Simulation summary

GGA-PBEsol gives the (110) surface of rock-salt TiN [Fm-3m] (10.4 Å film) an average nearest-neighbor distance ⟨dNN⟩ of 2.042 angstrom, a slab thickness d between the centres of the outermost atoms of 8.857 angstrom and a minimum interatomic distance of 1.974 angstrom.
GGA-PBE gives the (101) surface of SrFe2As2 [I4/mmm] (11.1 Å film) (remark: doubtful: it includes the strain energy of another functional's geometry) a surface energy of 1.2 J m-2.
PBE+D3(BJ) gives a neutral S vacancy in CdZnS2 [P-4m2] (32-atom cell, from the pure elements) (remark: doubtful: it includes the strain energy of another functional's geometry) a ΔEf of 2.9 eV.
TPSS predicts that delta-SnAu [P6_3/mmc, hexagonal] (remark: doubtful) has an average DOS within approximately ±0.4 eV of the Fermi level of 0.329 states/eV per atom.
HSE06@PBE predicts that HfO2 [Pca21] has a calculated Eg^dir of 6.585 eV. In experiments on HfO2 (phase not stated), the smallest direct gap is 5.9 eV.
GGA-PBEsol gives NiPdGe2 [Pmn2_1, orthorhombic] an average DOS within approximately ±0.2 eV of the Fermi level of 0.262 states/eV per atom.
GGA-PBEsol predicts that Nb incorporated on the Ta sublattice (next to 2 As and 4 P) in ordered TaAs0.5P0.5 [Imm2, orthorhombic] (10% Nb) has a lattice parameter along the a axis of 3.355 angstrom, a unit-cell parameter b of 3.388 angstrom, a unit-cell parameter c of 11.45 angstrom, a doped-site bond distance d_avg, averaged over the 6 nearest neighbours of 2.562 angstrom and a relative change in volume per atom of 0.043 %.
PBE+D3(BJ) predicts that the (1 0 0) facet of InGa2AsSb2 [I-4m2, tetragonal] (11.0 Å film) (remark: doubtful: it includes the strain energy of another functional's geometry) has a surface energy of 0.5 J m-2.
GGA-PBEsol predicts that Li6VBr8 [Fm-3m] (remark: doubtful: it includes the strain energy of another functional's geometry) has an enthalpy of formation of -1.5 eV atom⁻¹.
PET-MAD-S 1.6 (machine-learned potential) gives the (11-20) facet of AlGa2As3 [P3m1, trigonal] (4.1 Å film) a surface energy of 0.6 J m-2.
rVV10 predicts that N incorporated on the O sublattice (site 2 of 4) in Sn5CdO6 [Pmm2, orthorhombic] (16.7% N) has an average DOS within approximately ±0.4 eV of the Fermi level of 0.182 states/eV per atom.
GGA-PBE predicts that a neutral Ir-on-Rh antisite in IrRhO4 [Cmmm, orthorhombic] (24-atom cell) has an average outward displacement of the defect's nearest neighbors of -0.007 angstrom and a displacement d_max of the most displaced host atom of 0.012 angstrom.
GGA-PBEsol gives the (10-10) facet of Tl2Ba [P6_3/mmc, hexagonal] (13.6 Å film) an average DOS within approximately ±0.2 eV of the Fermi level of 0.852 states/eV per atom.
mBJ predicts that O incorporated on the F sublattice in CrF3 [R-3c, rhombohedral] (1 in 24) (remark: doubtful) has a calculated width of the largest electronic gap close to EF of 3.443 eV and a calculated E_LUMO − E_HOMO of 3.443 eV.
SevenNet-l3i5+D3(BJ) (machine-learned potential) predicts that CdMg2O3 [P2_1/m, monoclinic] has a mean atomic volume of 11 Å3/atom.
MACE-MPA-0+D3(BJ) (machine-learned potential) predicts that SnZnTe2 [R3m] has a bulk modulus B of 28 GPa.